Formula	System	Theory	Remark	XPS chemical shift ΔEb of the In 3d level relative to its mean in the defect-free film [eV]
InGaZnO4 quenched into the amorphous state at 270 K ps⁻¹	In atom (neighbours O at 2.08, 2.09, 2.14, 2.17 and 2.24 Å; nearest metal Ga at 3.04 Å), quenched sample no. 8, free of defects	LAK ΔSCF on r2SCAN geometries	not checked against measurements; a learned potential made the glass	0.55